DFT (r2SCAN) gives MgLaSn (I4/mmm) (remark: doubtful: the average over energy may be far from the value at the Fermi level itself, and can even change the other way) a density of states within about 0.2 eV of the Fermi energy of 0.478 states/eV per atom.